Calculated properties

DFT (r2SCAN) run on rhombohedral Sr2LaAl9 in R-3m finished: volume = 21.6 Å3/atom